Calculations on Na2PbTeO6 [#148] with DFT-HSE06 yield a magnetization M of 0.00 Bohr magnetons per atom.